At the PBEsol on HSE06 geometries level, a V_C-Mg_C pair in cubic diamond (carbon) (charge -1, spin 3/2, about C2h symmetry, nucleus: C with 4 C at 1.53 to 1.55 Å, 2.41 Å from the atom with the most spin, mean of 4 alike, the higher in isotropic coupling's size of 2 such) (remark: the ground state is unsure; not a gapped ground state in this method) shows an isotropic ¹³C hyperfine coupling constant of 6.52 MHz, an anisotropic ¹³C HFC A_aniso (A∥ = A_iso + 2A_aniso) of 1.17 MHz and a Voronoi spin population of the atom of 0.026 electrons.